Computed values

Pb2SnTi3O9 (#123), under an applied pressure of 8 GPa by PBE0 → theoretical band gap 2.99 eV
6H-zinc sulfide (#186), ε_biax = -4.5% in the (0001) plane, all other strains zero by HSE06@PBE → theoretical band gap 3.49 eV; vs observed: unstrained ZnS (6H, P63mc): band gap = 3.84 eV